clean Ru(0001), surface Ru atom (bonded to H and 9 Ru, and to Si of the adsorbate; 0.1 Å above the adsorbate-free surface's top heavy atom; one of 4 alike) beside reacted Si2H6 (split into H2Si2 (on Ru) and 4 × H (on Ru)), coverage 0.99 per nm²
functional: r2SCAN ΔSCF on r2SCAN+rVV10 geometries
remark: its lab check passed, but had no case like this; other products may be lower
Ru 3d5/2 BE (vs. E_F, one-point calibration to experiment): 279.63 eV
Ru 3d5/2 chemical shift referenced to the substrate's own Ru 3d5/2 line: -0.37 eV
initial-state contribution to the Ru 3d5/2 core-level shift relative to the substrate peak: -0.37 eV
final-state contribution to the Ru 3d5/2 core-level shift relative to the substrate peak: 0.00 eV